## gaseous Zr(NEt2)4, name: tetrakis(diethylamido)zirconium
binary-encounter-Bethe (BEB) theory on Hartree-Fock orbitals with an ωB97M-V threshold results
remark: not checked against measurements; Hartree-Fock's electronic state may differ from DFT's
maximum total electron ionization cross section σ$_{max}$: 55.7 Å²
electron energy at which the ionization cross section peaks: 76 eV

## gaseous ZrClBr, name: bromochlorozirconium
binary-encounter-Bethe (BEB) theory on Hartree-Fock orbitals with an ωB97M-V threshold results
remark: not checked against measurements; its ionization threshold is unsure; Hartree-Fock's electronic state may differ from DFT's
maximum total electron ionization cross section σ$_{max}$: 12.0 Å²
electron energy at which the ionization cross section peaks: 62 eV

## gaseous Ga(O)Me, name: methyloxogallium
binary-encounter-Bethe (BEB) theory on Hartree-Fock orbitals with an ωB97M-V threshold results
remark: not checked against measurements
maximum total electron ionization cross section σ$_{max}$: 7.76 Å²
electron energy at which the ionization cross section peaks: 80 eV

## gaseous SiCl3(OH), name: trichloro(hydroxy)silane
binary-encounter-Bethe (BEB) theory on Hartree-Fock orbitals with an ωB97M-V threshold results
remark: not checked against measurements
maximum total electron ionization cross section σ$_{max}$: 12.6 Å²
electron energy at which the ionization cross section peaks: 76 eV

## gaseous ZnCl(OiPr), name: chloro(isopropoxo)zinc
binary-encounter-Bethe (BEB) theory on Hartree-Fock orbitals with an ωB97M-V threshold results
remark: not checked against measurements
maximum total electron ionization cross section σ$_{max}$: 14.7 Å²
electron energy at which the ionization cross section peaks: 82 eV

## gaseous RuH4, name: ruthenium tetrahydride
binary-encounter-Bethe (BEB) theory on Hartree-Fock orbitals with an ωB97M-V threshold results
remark: not checked against measurements; Hartree-Fock's electronic state may differ from DFT's
maximum total electron ionization cross section σ$_{max}$: 8.57 Å²
electron energy at which the ionization cross section peaks: 68 eV

## gaseous ZnCpMe, name: (cyclopentadienyl)(methyl)zinc
binary-encounter-Bethe (BEB) theory on Hartree-Fock orbitals with an ωB97M-V threshold results
remark: not checked against measurements
maximum total electron ionization cross section σ$_{max}$: 16.3 Å²
electron energy at which the ionization cross section peaks: 76 eV

## gaseous BCl2(NEt2), name: dichloro(diethylamino)borane
binary-encounter-Bethe (BEB) theory on Hartree-Fock orbitals with an ωB97M-V threshold results
remark: not checked against measurements
maximum total electron ionization cross section σ$_{max}$: 19.9 Å²
electron energy at which the ionization cross section peaks: 76 eV

## gaseous Ti(NEtMe)3, name: tris(ethylmethylamido)titanium
binary-encounter-Bethe (BEB) theory on Hartree-Fock orbitals with an ωB97M-V threshold results
remark: not checked against measurements; Hartree-Fock's electronic state may differ from DFT's
maximum total electron ionization cross section σ$_{max}$: 34.7 Å²
electron energy at which the ionization cross section peaks: 76 eV

## gaseous Lu(OH)2, name: dihydroxolutetium
binary-encounter-Bethe (BEB) theory on Hartree-Fock orbitals with an ωB97M-V threshold results
remark: not checked against measurements; Hartree-Fock's electronic state may differ from DFT's
maximum total electron ionization cross section σ$_{max}$: 8.04 Å²
electron energy at which the ionization cross section peaks: 84 eV

## gaseous NiHCl, name: chlorohydridonickel
binary-encounter-Bethe (BEB) theory on Hartree-Fock orbitals with an ωB97M-V threshold results
remark: not checked against measurements; Hartree-Fock's electronic state may differ from DFT's
maximum total electron ionization cross section σ$_{max}$: 6.61 Å²
electron energy at which the ionization cross section peaks: 73 eV

## gaseous CH2FCN, name: fluoroacetonitrile
binary-encounter-Bethe (BEB) theory on Hartree-Fock orbitals with an ωB97M-V threshold results
remark: its ionization threshold is unsure
maximum total electron ionization cross section σ$_{max}$: 5.97 Å²

## gaseous Ru(C2H4)(CO)2, name: dicarbonyl(ethylene)ruthenium
binary-encounter-Bethe (BEB) theory on Hartree-Fock orbitals with an ωB97M-V threshold results
remark: not checked against measurements; Hartree-Fock's electronic state may differ from DFT's
maximum total electron ionization cross section σ$_{max}$: 15.9 Å²
electron energy at which the ionization cross section peaks: 82 eV

## gaseous SnCl, name: tin monochloride
binary-encounter-Bethe (BEB) theory on Hartree-Fock orbitals with an ωB97M-V threshold results
maximum total electron ionization cross section σ$_{max}$: 8.03 Å²

## gaseous GaMe(CF3), name: methyl(trifluoromethyl)gallium
binary-encounter-Bethe (BEB) theory on Hartree-Fock orbitals with an ωB97M-V threshold results
remark: not checked against measurements
maximum total electron ionization cross section σ$_{max}$: 9.89 Å²
electron energy at which the ionization cross section peaks: 97 eV

## gaseous Co(OMe)2, name: dimethoxocobalt
binary-encounter-Bethe (BEB) theory on Hartree-Fock orbitals with an ωB97M-V threshold results
remark: not checked against measurements; Hartree-Fock's electronic state may differ from DFT's
maximum total electron ionization cross section σ$_{max}$: 11.6 Å²
electron energy at which the ionization cross section peaks: 90 eV

## gaseous WCl4Br, name: bromotetrachlorotungsten
binary-encounter-Bethe (BEB) theory on Hartree-Fock orbitals with an ωB97M-V threshold results
remark: not checked against measurements; its ionization threshold is unsure; Hartree-Fock's electronic state may differ from DFT's
maximum total electron ionization cross section σ$_{max}$: 19.3 Å²
electron energy at which the ionization cross section peaks: 72 eV

## gaseous As(OEt), name: ethoxoarsenic
binary-encounter-Bethe (BEB) theory on Hartree-Fock orbitals with an ωB97M-V threshold results
remark: not checked against measurements
maximum total electron ionization cross section σ$_{max}$: 10.5 Å²
electron energy at which the ionization cross section peaks: 73 eV

## gaseous GeH3(SMe), name: (methanethiolato)germane
binary-encounter-Bethe (BEB) theory on Hartree-Fock orbitals with an ωB97M-V threshold results
remark: not checked against measurements
maximum total electron ionization cross section σ$_{max}$: 11.2 Å²
electron energy at which the ionization cross section peaks: 63 eV

## gaseous Ni(dmap), name: (1-dimethylamino-2-propoxo)nickel
binary-encounter-Bethe (BEB) theory on Hartree-Fock orbitals with an ωB97M-V threshold results
remark: not checked against measurements; Hartree-Fock's electronic state may differ from DFT's
maximum total electron ionization cross section σ$_{max}$: 18.3 Å²
electron energy at which the ionization cross section peaks: 84 eV

## gaseous Ni(CO)3(OH2), name: aquatricarbonylnickel
binary-encounter-Bethe (BEB) theory on Hartree-Fock orbitals with an ωB97M-V threshold results
remark: not checked against measurements; its ionization threshold is unsure; Hartree-Fock's electronic state may differ from DFT's
maximum total electron ionization cross section σ$_{max}$: 13.2 Å²
electron energy at which the ionization cross section peaks: 108 eV

## gaseous HfMeCl, name: chloro(methyl)hafnium
binary-encounter-Bethe (BEB) theory on Hartree-Fock orbitals with an ωB97M-V threshold results
remark: not checked against measurements; Hartree-Fock's electronic state may differ from DFT's
maximum total electron ionization cross section σ$_{max}$: 11.5 Å²
electron energy at which the ionization cross section peaks: 63 eV

## gaseous Ni(MeCp)H, name: hydrido(methylcyclopentadienyl)nickel
binary-encounter-Bethe (BEB) theory on Hartree-Fock orbitals with an ωB97M-V threshold results
remark: not checked against measurements; its ionization threshold is unsure; Hartree-Fock's electronic state may differ from DFT's
maximum total electron ionization cross section σ$_{max}$: 15.9 Å²
electron energy at which the ionization cross section peaks: 78 eV

## gaseous Si(NCO)2, name: bis(isocyanato)silicon
binary-encounter-Bethe (BEB) theory on Hartree-Fock orbitals with an ωB97M-V threshold results
remark: not checked against measurements
maximum total electron ionization cross section σ$_{max}$: 10.6 Å²
electron energy at which the ionization cross section peaks: 86 eV